DFT results

1. amorphous In-Ga mixed oxide with a molar In-to-Ga ratio of 2:1, O atom (bonded to 3 In and 1 Ga; 3.72 Å from the defect) at interstitial H (charge +1; as a hydroxyl; nearest metals In at 2.5 Å, In at 2.5 Å, In at 2.8 Å, In at 3.0 Å and In at 3.1 Å): r2SCAN (remark: such values missed their lab check; a learned potential made the glass) ¹⁷O quadrupolar coupling constant C_Q -2.22 MHz, quadrupolar asymmetry parameter η_Q 0.65
2. amorphous multicomponent oxide with In, Ga and Zn cations in a mole ratio of 2:1:3, O atom (bonded to 3 In and 1 Zn at 1.97 to 2.25 Å), pristine, quenched model 4: r2SCAN (remark: such values missed their lab check; a learned potential made the glass) ¹⁷O quadrupolar coupling constant C_Q -2.46 MHz, quadrupolar asymmetry parameter η_Q 0.50
3. amorphous Ga-Zn mixed oxide with a molar Ga-to-Zn ratio of 2:1, O atom (bonded to 3 Ga; 3.10 Å from the defect) at an O vacancy with one H 2.6 Å away (charge -1; as H on metal; the missing O was bonded to 3 Ga; the metals nearest to the vacant site are Ga at 1.4 Å, Ga at 1.6 Å, Ga at 2.2 Å, Ga at 3.4 Å and Zn at 3.4 Å): LAK on r2SCAN geometries (remark: such values missed their lab check; a learned potential made the glass; metals trap two of the electrons) ¹⁷O quadrupolar coupling constant C_Q 5.68 MHz
4. amorphous multicomponent oxide with In, Ga and Zn cations in a mole ratio of 2:1:2, O atom (bonded to 1 In and 3 Zn at 2.00 to 2.19 Å), pristine, quenched model 7: r2SCAN (remark: such values missed their lab check; a learned potential made the glass) ¹⁷O quadrupolar coupling constant C_Q -2.54 MHz, quadrupolar asymmetry parameter η_Q 0.76
5. amorphous InGaZnO4, O atom (bonded to 3 Ga; 2.90 Å from the defect) at interstitial H (charge -1; as H on metal; nearest metals Ga at 1.7 Å, Zn at 1.7 Å, Zn at 2.7 Å, Ga at 3.3 Å and Ga at 3.3 Å): LAK on r2SCAN geometries (remark: such values missed their lab check; a learned potential made the glass; usually not the lowest form at this charge; includes a lasting rearrangement of the glass) ¹⁷O quadrupolar coupling constant C_Q 3.45 MHz
6. amorphous In-Ga mixed oxide with a molar In-to-Ga ratio of 1:2, O atom (bonded to 1 In and 2 Ga; 3.83 Å from the defect) at an O vacancy (charge +2; the missing O was bonded to 1 In and 2 Ga; nearest metals Ga at 1.7 Å, Ga at 2.0 Å, In at 2.5 Å, Ga at 3.0 Å and Ga at 3.0 Å): HSE06 on r2SCAN geometries (remark: such values missed their lab check; a learned potential made the glass) ¹⁷O quadrupolar coupling constant C_Q 5.08 MHz
7. amorphous Ga-Zn oxide (Ga:Zn = 1:1), O atom (bonded to 2 Ga and 1 Zn; 2.61 Å from the defect) at an O vacancy holding one H (charge +1; as H on metal; the missing O was bonded to 1 Ga and 3 Zn; nearest metals Zn at 2.0 Å, Zn at 2.0 Å, Ga at 2.1 Å, Zn at 2.1 Å and Ga at 3.2 Å): r2SCAN (remark: such values missed their lab check; a learned potential made the glass) ¹⁷O quadrupolar coupling constant C_Q 5.67 MHz, quadrupolar asymmetry parameter η_Q 0.22
8. amorphous multicomponent oxide with In, Ga and Zn cations in a mole ratio of 1:1:2, O atom (bonded to 2 In and 1 Zn; 3.21 Å from the defect) at an O vacancy with one H 3.1 Å away (charge -1; as H on metal; the missing O was bonded to 1 In, 1 Ga and 2 Zn; the metals nearest to the vacant site are In at 1.7 Å, In at 2.1 Å, Zn at 2.2 Å, Ga at 2.7 Å and Zn at 3.2 Å): r2SCAN (remark: such values missed their lab check; a learned potential made the glass; metals trap two of the electrons, and in HSE06 such forms are almost never as stable as charge +1; includes a lasting rearrangement of the glass; the sign means little, as η is near 1) ¹⁷O quadrupolar coupling constant C_Q 2.12 MHz, quadrupolar asymmetry parameter η_Q 0.94
9. amorphous multicomponent oxide with In, Ga and Zn cations in a mole ratio of 3:1:1, O atom (bonded to 2 In, 1 Ga and 1 Zn at 1.87 to 2.45 Å), pristine, quenched model 8: r2SCAN (remark: such values missed their lab check; a learned potential made the glass) ¹⁷O quadrupolar coupling constant C_Q -4.14 MHz, quadrupolar asymmetry parameter η_Q 0.37
10. amorphous multicomponent oxide with In, Ga and Zn cations in a mole ratio of 2:3:1, O atom (bonded to 3 In and 1 Zn; 3.01 Å from the defect) at interstitial H (charge -1; as a hydroxyl; nearest metals Zn at 2.4 Å, In at 2.5 Å, In at 2.5 Å, Ga at 2.7 Å and Ga at 2.7 Å): r2SCAN (remark: such values missed their lab check; a learned potential made the glass; metals trap two of the electrons, and in HSE06 such forms are almost never as stable as charge +1) ¹⁷O quadrupolar coupling constant C_Q -3.42 MHz, quadrupolar asymmetry parameter η_Q 0.38
11. amorphous In-Zn oxide (In:Zn = 1:2), O atom (bonded to 2 In and 2 Zn; 3.64 Å from the defect) at interstitial H (charge -1; as a hydroxyl; nearest metals Zn at 2.2 Å, Zn at 2.2 Å, Zn at 2.6 Å, In at 2.7 Å and In at 2.9 Å): HSE06 on r2SCAN geometries (remark: such values missed their lab check; a learned potential made the glass; it may ionize in a larger cell; metals trap two of the electrons, and in HSE06 such forms are almost never as stable as charge +1) ¹⁷O quadrupolar coupling constant C_Q 2.94 MHz
12. amorphous In-Ga-Zn oxide (In:Ga:Zn = 1:4:1), O atom (bonded to 1 In and 2 Ga; 3.88 Å from the defect) at interstitial H (charge -1; as a hydroxyl; nearest metals Ga at 2.5 Å, In at 2.7 Å, In at 2.8 Å, In at 3.2 Å and Ga at 3.2 Å): r2SCAN (remark: such values missed their lab check; a learned potential made the glass; metals trap two of the electrons, and in HSE06 such forms are almost never as stable as charge +1) ¹⁷O quadrupolar coupling constant C_Q 4.78 MHz, quadrupolar asymmetry parameter η_Q 0.41
13. amorphous multicomponent oxide with In, Ga and Zn cations in a mole ratio of 1:1:4, O atom (bonded to 2 In, 1 Ga and 1 Zn at 1.84 to 2.17 Å), pristine, quenched model 6: HSE06 on r2SCAN geometries (remark: such values missed their lab check; a learned potential made the glass) ¹⁷O quadrupolar coupling constant C_Q -2.27 MHz
14. amorphous multicomponent oxide with In, Ga and Zn cations in a mole ratio of 3:2:1, O atom (bonded to 3 In and 1 Ga; 2.98 Å from the defect) at an O vacancy holding one H (charge -1; as H on metal; the missing O was bonded to 2 In and 1 Ga; nearest metals In at 1.9 Å, In at 2.1 Å, Ga at 2.4 Å, Ga at 3.3 Å and Ga at 3.4 Å): HSE06 on r2SCAN geometries (remark: such values missed their lab check; a learned potential made the glass; it may ionize in a larger cell; metals trap two of the electrons, and in HSE06 such forms are almost never as stable as charge +1) ¹⁷O quadrupolar coupling constant C_Q 3.55 MHz
15. amorphous In-Ga oxide (In:Ga = 3:1), O atom (bonded to 3 In and 1 Ga at 1.96 to 2.28 Å), defect-free, quenched sample 5: r2SCAN (remark: such values missed their lab check; a learned potential made the glass) ¹⁷O quadrupolar coupling constant C_Q -2.71 MHz, quadrupolar asymmetry parameter η_Q 0.19
16. amorphous Ga-Zn oxide (Ga:Zn = 5:1), O atom (bonded to 3 Ga; 3.52 Å from the defect) at an O vacancy holding one H (charge -1; as H on metal; the missing O was bonded to 3 Ga; nearest metals Ga at 1.6 Å, Ga at 1.7 Å, Ga at 2.2 Å, Ga at 3.2 Å and Ga at 3.3 Å): HSE06 on r2SCAN geometries (remark: such values missed their lab check; a learned potential made the glass; metals trap two of the electrons) ¹⁷O quadrupolar coupling constant C_Q 6.17 MHz
17. amorphous In-Ga mixed oxide with a molar In-to-Ga ratio of 1:5, O atom (bonded to 1 In and 3 Ga; to 3 Ga without the defect; 2.76 Å from the defect) at interstitial H (charge -1; as a hydroxyl; nearest metals In at 2.5 Å, Ga at 2.6 Å, Ga at 2.6 Å, In at 3.0 Å and Ga at 3.2 Å): HSE06 on r2SCAN geometries (remark: such values missed their lab check; a learned potential made the glass; metals trap two of the electrons, and in HSE06 such forms are almost never as stable as charge +1) ¹⁷O quadrupolar coupling constant C_Q -3.43 MHz
18. amorphous In2O3, O atom (bonded to 3 In; 2.82 Å from the defect) at an O vacancy (charge +2; the missing O was bonded to 4 In; nearest metals In at 2.2 Å, In at 2.6 Å, In at 2.7 Å, In at 2.8 Å and In at 3.6 Å): r2SCAN (remark: such values missed their lab check; a learned potential made the glass; includes a lasting rearrangement of the glass) ¹⁷O quadrupolar coupling constant C_Q 6.58 MHz, quadrupolar asymmetry parameter η_Q 0.43
19. amorphous In-Zn mixed oxide with a molar In-to-Zn ratio of 5:1, O atom (bonded to 2 In and 2 Zn; to 1 In and 2 Zn without the defect; 3.66 Å from the defect) at interstitial H (charge -1; as a hydroxyl; nearest metals In at 2.4 Å, Zn at 2.5 Å, In at 2.7 Å, In at 2.9 Å and In at 2.9 Å): HSE06 on r2SCAN geometries (remark: such values missed their lab check; a learned potential made the glass; it may ionize in a larger cell; metals trap two of the electrons, and in HSE06 such forms are almost never as stable as charge +1) ¹⁷O quadrupolar coupling constant C_Q 2.14 MHz
20. amorphous Ga-Zn mixed oxide with a molar Ga-to-Zn ratio of 1:5, O atom (bonded to 2 Ga and 1 Zn at 1.83 to 2.01 Å), pristine, quenched model 3: HSE06 on r2SCAN geometries (remark: such values missed their lab check; a learned potential made the glass) ¹⁷O quadrupolar coupling constant C_Q 5.34 MHz
21. amorphous In-Ga-Zn oxide (In:Ga:Zn = 5:1:6), O atom (bonded to 2 In and 2 Zn at 1.94 to 2.21 Å), defect-free, quenched sample 5: HSE06 on r2SCAN geometries (remark: such values missed their lab check; a learned potential made the glass) ¹⁷O quadrupolar coupling constant C_Q 1.97 MHz
22. amorphous multicomponent oxide with In, Ga and Zn cations in a mole ratio of 1:3:6, O atom (bonded to 1 Ga and 3 Zn; 3.02 Å from the defect) at interstitial H (charge +1; as a hydroxyl; nearest metals Ga at 2.4 Å, Ga at 2.5 Å, Zn at 2.6 Å, Zn at 2.7 Å and Ga at 2.9 Å): HSE06 on r2SCAN geometries (remark: such values missed their lab check; a learned potential made the glass) ¹⁷O quadrupolar coupling constant C_Q -3.57 MHz
23. amorphous In-Zn mixed oxide with a molar In-to-Zn ratio of 2:1, O atom (bonded to 3 In and 1 Zn; 2.77 Å from the defect) at interstitial H (charge -1; as H on metal; nearest metals Zn at 1.9 Å, In at 2.0 Å, Zn at 2.1 Å, Zn at 2.8 Å and In at 3.3 Å): HSE06 on r2SCAN geometries (remark: such values missed their lab check; a learned potential made the glass; usually not the lowest form at this charge) ¹⁷O quadrupolar coupling constant C_Q 2.51 MHz
24. amorphous In-Ga mixed oxide with a molar In-to-Ga ratio of 1:1, O atom (bonded to 3 In and 1 Ga; 3.49 Å from the defect) at interstitial H (charge -1; as a hydroxyl; nearest metals Ga at 2.3 Å, Ga at 2.6 Å, In at 2.6 Å, Ga at 2.6 Å and In at 2.7 Å): HSE06 on r2SCAN geometries (remark: such values missed their lab check; a learned potential made the glass; metals trap two of the electrons, and in HSE06 such forms are almost never as stable as charge +1; includes a lasting rearrangement of the glass) ¹⁷O quadrupolar coupling constant C_Q 1.92 MHz